DFT results

W4Mn (I4/m), (100) surface, 10.3 Å film / r2SCAN meta-GGA / mean distance to the nearest neighbour 2.647 Å / distance between the film's outermost nuclei 9.494 Å / shortest distance between two atoms 2.521 Å